extra O atom at an interstitial site near the amorphous HfO2/amorphous Al2O3 interface (5.1 Å from interface 2 in a-Al2O3, bonded to 2 O for q = +2 and to 3 Al for q = -2) was studied in hybrid DFT (HSE06) (remark: one site in one model; a metastable level; the glass itself may hold the carrier; includes a wider rearrangement of the stack; the defect moves or rebonds away from this site; not converged with the cell's size; this method missed its lab check; includes rebonding), where its vertical defect level above the valence band edge of amorphous HfO2, charge state -1 to -2 equals 3.81 eV, its lattice relaxation energy following the vertical -1 → -2 transition equals 3.31 eV and its configuration coordinate displacement ΔQ for the -1/-2 transition equals 15.4 amu^½ Å.